{"compound": "HgCu2SiSe2Te2", "space_group": "Fmm2", "method": "r2SCAN+D3(BJ)", "remark": "doubtful: the gap is so narrow that the bands may be crossed or inverted", "computed min. direct gap [eV]": 0.277}